DFT results

When Ga₆SbAs₅ in Cm is calculated with r2SCAN meta-GGA, the volume is 24 Å³ per atom.
We ran SCAN on Hf₄NiGe in I422 (remark: doubtful: the average over energy may be far from the value at the Fermi level itself, and can even change the other way) and found that its density of states within about 0.2 eV of the Fermi level is 1.099 states/eV per atom.
When TaTiN in P4/nmm is calculated with r2SCAN-L, the volume is 13 Å³ per atom.
We ran GGA-PBEsol on Sr₂CaSnTe₂Se₂ in P2/m (under +2.4% shear between [001] and [010]) and found that its energy relative to the unstrained cell is 1.440 meV/atom and its shear stress is 0.619 GPa.
When Cs₂AgRhCl₆ in P3̄m1 is calculated with mTASK, the calculated band gap is 2.0 eV.
We ran HSE06 hybrid DFT on LiCaZn₄Ga₂Al₂ in C222 (remark: doubtful: the cell and its end members may not have kept one structure) and found that its energy of mixing from CaZn2GaAl and LiZn2GaAl in the I-4m2 structure is 6.768 meV/atom.
We ran DFT-LDA on LiZrNO in Pmmn (remark: doubtful: it includes the strain energy of another functional's geometry) and found that its energy of formation is -2.4 eV per atom.
We ran GGA-PBEsol on MgPb₂SnSe₂S₂ in P2/m and found that its shear modulus (Hill average) is 30.13 GPa, its Young's modulus (Hill average) is 77.27 GPa, its highest zone-centre vibration of the computed cell is 221.6 cm⁻¹, its Poisson's ratio (Hill average) is 0.282, its longitudinal speed of sound in a polycrystal is 3.887 km/s and its transverse speed of sound in a polycrystal is 2.141 km/s.
We ran MS2 on Tl₂HfCl₂Br₄ in C2/m (remark: doubtful: it includes the strain energy of another functional's geometry) and found that its energy of formation is -1.4 eV per atom.
We ran SevenNet-0+D3(BJ) (machine-learned potential) on ordered Sn₀.₅Ge₀.₂₅Si₀.₂₅O₂ in C2/m and found that its volume is 11 Å³ per atom.
We ran TM on Rb2ScAgCl6 in Fm-3m and found that its volume is 27 Å³ per atom.
When BaCdIn₃ in I4mm is calculated with HSE06 hybrid DFT, the calculated band gap is 0.0 eV.
When scheelite-type CaWO₄ (ε_[001] = +2%, uniaxial) is calculated with GGA-PBEsol, the static permittivity is 11. When unstrained CaWO4 (I41/a) is measured, the static permittivity is 10 (ceramic, microwave frequency, sintered 1150 C).
We ran PBEsol0 on CuAgZnSiSTe₃ in P1 (biaxial ε_∥ = +1.6%, (001) plane) and found that its calculated band gap is 1.6 eV.
When Pd₅Pb in C2/m is calculated with GGA-PBEsol, the density of states within about 0.2 eV of the Fermi level is 0.666 states/eV per atom, the shear modulus (Hill average) is 44.52 GPa, the Young's modulus (Hill average) is 123.1 GPa, the Poisson's ratio (Hill average) is 0.383, the longitudinal speed of sound in a polycrystal is 4.246 km/s and the transverse speed of sound in a polycrystal is 1.851 km/s.
When AgInSTe in I212121 is calculated with r2SCAN meta-GGA, the energy of formation is -0.5 eV per atom.
When VRh₇ in Fm3̄m is calculated with DFT-LDA, the energy of formation is -0.2 eV per atom.
We ran AM05 on Au2Al2Se3Te in C2 and found that its calculated band gap is 1.0 eV.
When Zn2Al in Cmmm is calculated with PET-OMAD-S (machine-learned potential), the lowest optical phonon at the zone centre (negative if imaginary) is 78.50 cm⁻¹.
When Sr2Fe2OSe2F2 in I4/mmm is calculated with r2SCAN meta-GGA (remark: without LO-TO splitting), the top optical phonon is 454 cm⁻¹.
When CdIn₂SiAs₄ in I4̄2m is calculated with HISS+SOC, the calculated smallest direct gap is 1.284 eV and the hole mass (harmonic mean over directions) is 0.172 m_e.
When ZnTlAlSeTe₃ in P1 is calculated with GGA-PBEsol, the bulk modulus is 32 GPa.
We ran r2SCAN meta-GGA on Co₈N in Fm3̄m (under +4.5% shear between [001] and [110]) and found that its density of states within about 0.2 eV of the Fermi level is 0.764 states/eV per atom, its spin polarisation near the Fermi level is -68.16 %, its largest spin moment on one atom is 2.093 μB, its energy relative to the unstrained cell is 7.944 meV/atom and its shear stress is 5.516 GPa.
We ran DFT-LDA on VNi in P2₁/m and found that its volume is 11 Å³ per atom.
When La₂SH₄ in R3̄m (at the lattice parameters of Ac₂SH₄) is calculated with DSH, the calculated smallest direct gap is 3.339 eV.
We ran PET-MAD-S 1.6 (machine-learned potential) on BaSrBiAsO6 in R3 and found that its volume is 14 Å³ per atom.
When Ti₂CrN in P3̄m1 is calculated with r2SCAN meta-GGA, the density of states within about 0.4 eV of the Fermi level is 0.598 states/eV per atom, the shear modulus (Hill average) is 97.53 GPa, the Young's modulus (Hill average) is 235.1 GPa, the elastic constant C11 is 306.1 GPa, the elastic constant C12 is 88.52 GPa and the elastic constant C13 is 36.12 GPa.
We ran SevenNet-0 (machine-learned potential) on MoPt₃ in Pmmn and found that its volume is 16 Å³ per atom.
When ordered Ga₀.₅Al₀.₅Sb in C2/m is calculated with PET-OMat-S+D3(BJ) (machine-learned potential), the shear modulus (Hill average) is 25.33 GPa, the Young's modulus (Hill average) is 64.72 GPa, the Poisson's ratio (Hill average) is 0.277, the Vickers hardness (empirical estimate) is 3.825 GPa, the longitudinal speed of sound in a polycrystal is 4.133 km/s and the transverse speed of sound in a polycrystal is 2.294 km/s. As measured, Ga0.5Al0.5Sb (alloy, F-43m) has a Knoop hardness of 335 kgf/mm² (polycrystal).
We ran HSE12 on CsCl-type CaPd and found that its density of states within about 0.4 eV of the Fermi level is 0.241 states/eV per atom.
When tetragonal zircon BiVO₄ in I4₁/amd (biaxial ε_∥ = +2.25%, (001) plane) is calculated with DFT-LDA, the energy relative to the unstrained cell is 8.437 meV/atom and the mean in-plane stress, positive in tension is 4.300 GPa.
We ran optB88-vdW on Mn₅Ga in Cmmm (remark: doubtful: it includes the strain energy of another functional's geometry) and found that its energy of formation is 0.0 eV per atom.